Computed values

Q: What does r2SCAN give for In<sub>5</sub>NiPd<sub>4</sub> in No. 123?
A: The unit-cell edge length a is 3.215 angstrom, the lattice parameter c is 16.44 angstrom, the density is 10.35 g/cm^3, the mean nearest-neighbour (NN) spacing is 2.795 angstrom and the shortest interatomic distance is 2.725 angstrom.

Q: What does r2SCAN give for the (010) surface of AuNi3Sn3 in Cm (10.0 Å film)?
A: The calculated bandgap is 0.0 eV.

Task: estimate the vdW-DF2 result for SiAsS in No. 2.
Answer: cell volume per atom 26 Å3/atom

Task: estimate the r2SCAN result for BaCa2MgSi2O8 in P-3 (remark: doubtful).
Answer: hole effective mass m<sub>h</sub>* harmonically averaged over directions 3.662 mₑ

Q: What does PET-MAD-S 1.6 (machine-learned potential) give for Ta2W3S8Se2 in Cm (remark: doubtful: it includes the strain energy of another functional's geometry)?
A: The enthalpy of formation is -1.0 eV per atom.

Q: What does PBEsol give for vanadium on the Ti site in Co<sub>6</sub>NbTi in No. 225 (1 out of 4)?
A: The substitutional energy is 0.4 eV.

Q: What does PBEsol give for InAuCo(11-20) surface in No. 156 (6.7 Å slab)?
A: The γ<sub>surf</sub> is 1.0 J/m².

Q: What does HSE06 give for Al<sub>3</sub>PAs<sub>2</sub>(110) surface in No. 36 (11.9 Å slab)?
A: The ionisation energy is 6.0 eV.

Q: What does HSE06 give for a neutral Ru vacancy in Pt<sub>6</sub>RhRu in No. 123 (supercell size: 32 atoms, reference: pure elements) (remark: doubtful: it includes the strain energy of another functional's geometry)?
A: The energy of formation is 0.5 eV.

Q: What does HSE06+D3(BJ) give for I on the Se site in Bi<sub>3</sub>SbSeTe<sub>5</sub> in No. 160 (1 out of 4)?
A: The calculated largest eigenvalue gap in the neighborhood of the Fermi level is 0.459 eV and the calculated energy gap between occupied and unoccupied states is 0.000 eV.

Q: What does HSE06 give for ZnPd<sub>2</sub>Sc<sub>3</sub>(110) surface in No. 123 (4.7 Å slab)?
A: The electron work function is 3.4 eV.

Q: What does optB86b-vdW give for a neutral Pb interstitial in Pb6Sn2Se3Te5 in Amm2 (32-atom cell, from the pure elements) (remark: doubtful: it includes the strain energy of another functional's geometry)?
A: The energy of formation is 2.2 eV.

Task: estimate the HSE06 result for GaAuGeSe<sub>4</sub> in No. 5.
Answer: conduction-band effective mass 0.15 mₑ

Task: estimate the SG4 result for NiZr<sub>2</sub>S<sub>4</sub>(010) surface in No. 8 (9.1 Å slab) (remark: doubtful: it includes the strain energy of another functional's geometry).
Answer: γ<sub>surf</sub> 1.0 J/m²

Task: estimate the r2SCAN result for Ga on the Cu site in CuO in No. 131 (1 out of 16).
Answer: DOS within ~0.4 eV of E<sub>F</sub> 0.565 states/eV per atom

Q: What does HSE06 give for P on the O site (site 1 of 11) in Magnéli phase Ti<sub>6</sub>O<sub>11</sub> (1 out of 22) (remark: doubtful: it includes the strain energy of another functional's geometry)?
A: The substitutional energy is 6.4 eV.